- the reaction Zn(C2H5)* + H* → Zn* + C2H6* on Ru(0001) precovered with 11.8 O per nm², 1.02 nm² cell: harmonic transition-state theory on r2SCAN+rVV10//rev-vdW-DF2 (remark: the same calculation in rev-vdW-DF2 missed its lab check on clean surfaces' barriers; the barrier may be too low, as DFT didn't follow the whole path; DFT didn't follow the whole path) log10 of the forward rate constant in site⁻¹ s⁻¹ at 200 °C and unit coverages -2.5, log10 of the forward rate constant in site⁻¹ s⁻¹ at 300 °C and unit coverages 0.2, log10 of the forward rate constant in site⁻¹ s⁻¹ at 400 °C and unit coverages 2.0, common logarithm of the rate constant of the back reaction in s⁻¹ per site, at 300 °C and unit coverages 3.4
- gas-phase reaction Sb(SiMe3)3 → Sb(SiMe3)2 + SiMe3: a collision-limit estimate on CCSD(T)//PBE0-D3(BJ) (remark: not checked against measurements) common logarithm of an upper bound on the high-pressure-limit rate constant in s⁻¹ at 200 °C -9.5, common logarithm of an upper bound on the high-pressure-limit rate constant in s⁻¹ at 300 °C -4.2, common logarithm of an upper bound on the high-pressure-limit rate constant in s⁻¹ at 400 °C -0.6
- an isolated pair of neutral Mg and Ca atoms, lowest electronic state found: scalar-relativistic r2SCAN E<sub>HOMO</sub> at R = 1.5 Å -3.10 eV, E<sub>HOMO</sub> at R = 1.6 Å -3.14 eV, E<sub>HOMO</sub> at R = 1.8 Å -3.08 eV, E<sub>HOMO</sub> at R = 2 Å -2.89 eV, E<sub>HOMO</sub> at R = 2.2 Å -3.29 eV, E<sub>HOMO</sub> at R = 2.4 Å -3.17 eV
- bare Ni(111), 0.62 nm² cell: rev-vdW-DF2//r2SCAN+rVV10 electron work function 5.35 eV
- SiO2 on the polar faces of 4H-SiC, Si atom (bonded to 3 C at 1.80 to 1.81 Å; 2.4 Å from the defect's centre; 6.1 Å into the 4H-SiC from the interface at the Si face (0001) of 4H-SiC) at a C vacancy with 3 N in place of 3 Si beside it (charge +3; 3.7 Å into the 4H-SiC from the interface at the Si face (0001) of 4H-SiC) in a stack: HSE06 (remark: one small model of the interface; includes a wider rearrangement of the stack; atoms move off their sites) IAO partial charge on Si in the ground state 1.16 e
- H-covered 4H-SiC(0001) with bilayer steps, reaction SiH4(g) + H* → SiH3* + H2(g) (exchange with a surface group; the molecule's Si atom gives one of its own H atoms to the leaving group, and takes the surface's) at a surface C atom at a step's edge, 2.62 nm² cell: ωB97M-V//r2SCAN+rVV10 (remark: not checked against measurements; a higher saddle may lie on the way; the saddle covers only a later part of the step) activation energy from the adsorbed state 3.51 eV, energy of the transition state above the separated reactants 3.25 eV, ΔE‡_rev (adsorbed products) 2.96 eV, overall energy barrier including desorption (largest rise from any state to a later one) 3.51 eV
- clean (111) surface of copper, reaction Ru(EtCp)2 → C14H17Ru* + H* (by C-H scission; Ru(EtCp)2 = bis(ethylcyclopentadienyl)ruthenium) at a full inhibitor layer of 3-hexyne (bound by hexyne → C6H9* + ½ H2; 2.7 per nm²), 1.48 nm² periodic slab, gas held at 10 Pa: transition-state theory on r2SCAN+rVV10 (remark: not checked against measurements; an unconfirmed saddle; the inhibitors move aside, over an unknown barrier; with estimated vibrations) Arrhenius activation energy referenced to the adsorbed state at 250 °C 1.59 eV, log10 of the forward prefactor in s⁻¹ at 250 °C, with the adsorbed state as the initial state 13.9, log10(k/s⁻¹) from the adsorbed state at 250 °C -1.4, common logarithm of the rate coefficient for the reverse process (per second) at 250 °C 5.9, log10 of the probability of reaction per gas-surface collision at 250 °C -14.3
- freestanding (110)-oriented tetragonal ZrO<sub>2</sub> (P42/nmc) thin film with a thickness of 6 cation layers, atomic oxygen chemisorbed as peroxide, 2 per side in each 26 Å² surface cell, axes of the 3.6 × 3.6 × 5.2 Å cell: r2SCAN+rVV10 (remark: not checked against measurements; the k-mesh can miss a band edge) ionisation energy (mean of both faces) 7.06 eV, electron affinity referenced to the mean vacuum level of the two surfaces 3.85 eV, calculated E<sub>g</sub> (counting any surface states) 3.21 eV
- substitutional N at the O site in amorphous InGaZnO<sub>4</sub>, E<sub>F</sub> at CBM, vs. ½N<sub>2</sub> and ½O<sub>2</sub>, original O-site coordination: 1 Ga (1.83 Å) + 2 Zn (1.93, 1.96 Å): r²SCAN (remark: a learned potential made the glass; not checked against measurements, and a related check on crystals missed; one site in one model; includes a lasting rearrangement of the glass) formation energy in charge state +1 5.52 eV
- gaseous BeBr, name: beryllium monobromide: PBE0-D3(BJ)//ωB97X-D3(BJ) (remark: not checked against measurements) ionisation energy (vertical) 8.72 eV, AIE 8.63 eV, EA (vertical) 1.02 eV, adiabatic electron affinity E<sub>ea</sub> 1.14 eV, vertical photodetachment energy of the anion 1.35 eV
- fluorine-doped silicate glass (SiOF) with 7 at% F (Si<sub>36</sub>F<sub>8</sub>O<sub>68</sub> supercell), one NH3 molecule, at the limiting aperture of a single model cell, centered 2.26 Å from the closest atom of the undeformed glass, with a nearest contact of 2.19 Å from diffusant H to network O: PBE0-D3(BJ) on r2SCAN+rVV10 geometries (remark: not checked against measurements; the glass is a bond-switching model; a lower path may be missing) E<sub>TS</sub> − E<sub>gas</sub> for permeation (TS: highest point of the easiest path through the glass, gas: free-gas reference state) 0.28 eV, migration barrier from the lowest-energy site to the highest saddle point on the most favorable path through the glass 0.72 eV
- zincblende SiGe (F-43m, cubic), B interstitial defect (B<sub>i</sub>), an ordered alloy, charge 0, spin 1/2, about Cs symmetry, nucleus: Si with 4 Ge at 2.37 to 2.40 Å, 5.5 Å from the atom with the most spin, mean of 2 alike: PBEsol on HSE06 geometries (remark: this charge is never the stable one) Voronoi atomic spin population ρ 0.014 electrons
- dried non-crystalline SiO<sub>2</sub> with strained, surface-exposed Si and free OH at an areal density of 1.4 nm⁻², Cl atom (bonded to Zr; one of 4 alike) of intact adsorbed ZrCl4, θ = 0.69 nm⁻²: HSE06 ΔSCF on r2SCAN+rVV10 geometries (remark: its lab check passed, but had no case like this; one small patch, and a learned potential made the glass; the surface is metastable, as it has a lower form; at best metastable, as a reacted form is lower) Cl 2p3/2 core ionization energy (relative to the vacuum level of the surface with no adsorbate, calibrated using one experimental peak) 204.71 eV
- RhH(PF<sub>3</sub>)<sub>4</sub> dissociation into RhH(PF<sub>3</sub>)<sub>3</sub> and PF<sub>3</sub> on the Si-terminated (011) surface of MnP-type RhSi (lattice axes b < a < c): rev-vdW-DF2 (remark: this method missed its lab check) intrinsic activation energy of the surface step, from the adsorbed reactant 0.50 eV, transition-state energy relative to the gas-phase reactant -0.13 eV
- adsorbed atomic Au on the Al-terminated surface of (001)-oriented P21/m AuAl, ideal truncation of the bulk, most favorable termination, lattice angle β = 92°: r²SCAN (remark: this method missed its lab check on pure metals' adatoms; its lowest form is Al vacancy plus Al adatom plus Au adatom; a lower path may exist; this ideal face wouldn't be stable in equilibrium) migration energy E<sub>m</sub> for motion along [010] 0.53 eV, activation energy Q for [010] diffusion, formation plus migration, at exact stoichiometry and 300 °C 0.87 eV, migration energy in the [010] direction referenced to the lowest metastable state on the path 0.50 eV, E<sub>m</sub> (⊥ [010]) 0.95 eV, total activation energy of diffusion (E<sub>form</sub> + E<sub>mig</sub>), direction perpendicular to [010], stoichiometric crystal at 300 °C 1.28 eV, transition-state energy above the lowest-lying metastable state on the migration path across [010] 0.92 eV
- formation of Cl⁺ and TiH<sub>2</sub>Cl by cleavage of the rearranged molecular ion TiH<sub>2</sub>Cl<sub>2</sub>⁺ in the gas phase: ωB97M-V//ωB97X-D3(BJ) (remark: not checked against measurements) 0 K dissociation energy 9.37 eV
- BPSG dielectric containing three boron and two phosphorus atoms per 14 silicon atoms (represented by Si<sub>28</sub>B<sub>6</sub>P<sub>4</sub>O<sub>75</sub>), reaction P=O + H2O → P(OH)-OH of one molecule with one P=O bond, one site chosen for a low-lying TS, bond length 1.45 Å, attacked P neighbors: 4 O, double-bond O neighbors: 1 P: r2SCAN+rVV10 (remark: barely checked against measurements; the glass is a bond-switching model; other bonds change too; probably about 0.2 eV too low, to judge by coupled cluster on molecules; the highest of 2 saddles; includes the molecule's move from another atom, where it may react more easily; a higher saddle may lie on the way) barrier height from the molecule's lowest-energy configuration adjacent to the bond 0.66 eV
- amorphous indium gallium oxide with an atomic In:Ga ratio of 1:1, O atom (neighbours Ga at 1.89 Å (which has 4 O), In at 2.05 Å (4 O), In at 2.10 Å (5 O); 2.53 Å from the defect) at an O vacancy (charge +2; the missing O was bonded to 3 In and 1 Ga; nearest metals In at 2.2 Å, Ga at 2.3 Å, In at 2.5 Å, In at 2.6 Å and Ga at 3.8 Å), 1 eV smearing, energy calibration from the experimental ZnO peak position: r2SCAN with a full core hole (remark: such values missed their lab check; a learned potential made the glass) rising-edge energy at 0.25 Mb in the O K-edge absorption spectrum 531.82 eV, centre of gravity of the oxygen K-edge X-ray absorption spectrum over 528–548 eV 538.45 eV, energy of the 1st of 4 peaks in the oxygen K-edge X-ray absorption spectrum 533.2 eV, absorption peak position E<sub>peak</sub> at the O K edge (peak 2 of 4) 535.4 eV, photon energy at the 3rd of 4 O K-edge absorption maxima 537.7 eV, photon energy of the 4th of 4 absorption maxima at the oxygen K edge 543.9 eV
- freestanding Hf<sub>0.5</sub>Zr<sub>0.5</sub>O<sub>2</sub> membrane with (111) faces and 2 cation layers, derived from the polar oIII polymorph (Pca2_1), spontaneous polarization along c, Hf/Zr/Hf/Zr plane sequence, 1 OH⁻/45 Å² added to the + face, 1 H⁺/45 Å² to the − face: r2SCAN+rVV10 (remark: not checked against measurements) cation sublattice layer spacing L1–L2 (L1 at the positive face of the polarization P) 2.956 angstrom
- bare W(110), surface W atom (bonded to 10 W, and to W of the adsorbate; level with the adsorbate-free surface's top heavy atom) beside reacted WCl5 (split into Cl3W (on W) and 2 × Cl (on W)), coverage 0.88 per nm²: r2SCAN ΔSCF on r2SCAN+rVV10 geometries (remark: its lab check passed, but had no case like this; other products may be lower) W 4f7/2 binding energy (referenced to the Fermi level, calibrated to one measured line) 30.98 eV, W 4f7/2 chemical shift referenced to the substrate's own W 4f7/2 line -0.41 eV, initial-state contribution to the W 4f7/2 core-level shift relative to the substrate peak -0.37 eV, relaxation contribution to the W 4f7/2 chemical shift with respect to the substrate peak -0.04 eV
- amorphous gallium zinc oxide with an atomic Ga:Zn ratio of 1:2, Zn atom (neighbours O at 1.95, 1.98, 2.01 and 2.06 Å; H at 1.81 Å; nearest metal Ga at 2.89 Å; 1.81 Å from the defect) at interstitial H (charge 0; as H on metal; nearest metals Zn at 1.8 Å, Zn at 2.3 Å, Zn at 2.4 Å, Ga at 2.7 Å and Ga at 2.8 Å): HSE06 on r2SCAN geometries (remark: a learned potential made the glass; the structure isn't a minimum in HSE06; this form is never the stable one in HSE06) integrated s spin density within the atom's PAW sphere -0.005 electrons, atomic p spin population (PAW sphere) 0.006 electrons, n<sub>d</sub>↑ − n<sub>d</sub>↓ in the atom's PAW sphere 0.040 electrons
- β-Si<sub>3</sub>N<sub>4</sub>, complex of a missing N atom and Ti replacing Si (VN–TiSi), charge 0, spin 1/2, on the N site with 3 Si at a mean 1.73 Å, about Cs symmetry, nucleus: N with 3 Si at 1.73 to 1.75 Å, 3.51 Å from the atom with the most spin, mean of 2 alike: DD-PBE0 on HSE06 geometries isotropic hyperfine parameter A<sub>iso</sub> of ¹⁴N 4.79 MHz, ¹⁴N anisotropic hyperfine constant b (A∥ = a + 2b) 1.07 MHz, ¹⁴N NQCC -2.40 MHz, Voronoi atomic spin population ρ 0.019 electrons
- gaseous Ru(CO)(PH3), name: carbonyl(phosphine)ruthenium: binary-encounter-Bethe (BEB) theory on Hartree-Fock orbitals with an ωB97M-V threshold (remark: not checked against measurements; Hartree-Fock's electronic state may differ from DFT's; a ground state's spin is unsure) total electron-impact ionization cross section Q<sub>ion</sub>(50 eV) 13.3 Å², total electron-impact ionization cross section Q<sub>ion</sub>(70 eV) 13.9 Å², total electron-impact ionization cross section Q<sub>ion</sub>(100 eV) 13.5 Å², total electron-impact ionization cross section Q<sub>ion</sub>(200 eV) 10.8 Å², total electron-impact ionization cross section Q<sub>ion</sub>(500 eV) 6.40 Å², total electron-impact ionization cross section Q<sub>ion</sub>(1000 eV) 3.90 Å²
- SrPd<sub>5</sub> (P6/mmm, hexagonal), single-crystalline, specularity parameter p = 0, average over crystal orientations: r2SCAN + a Boltzmann size-effect model (remark: not checked against measurements; its bulk resistivity comes from a calculation that missed its lab check) resistivity at 295 K for a film thickness of 5 nm 32.3 μΩ-cm, resistivity at 295 K for a film thickness of 10 nm 26.4 μΩ-cm, resistivity at 295 K for a film thickness of 20 nm 23.2 μΩ-cm, resistivity at 295 K for a film thickness of 50 nm 21.4 μΩ-cm